Task: estimate the PBEsol on HSE06 geometries result for the N<sub>i</sub>-Y<sub>Al</sub> associate in wurtzite AlN (P6<sub>3</sub>mc) (q = +1, S = 1, approximate C1 symmetry) (remark: such values missed their lab check; not corrected for spin contamination).
Answer: spin-spin contribution to the zero-field splitting D 17757 MHz and magnitude of the spin-spin contribution to the fine-structure parameter E 223 MHz